Simulation summary

With HISS, we obtain for the MgHg2Te3(010) surface [Cc, No. 9] (6.9 Å slab) a calculated energy gap of 2.14 eV. Calculations on HfZr2TiS6O2 [C2] with HSE06 yield a calculated energy gap of 1.60 eV. Calculations on the Sc4TiIn5(110) surface [P4/mmm, No. 123] (6.6 Å slab) with PBEsol yield a calculated energy gap of 0.00 eV. Calculations on Na2TeI6 [R-3, No. 148] with TASK yield a calculated energy gap of 2.70 eV.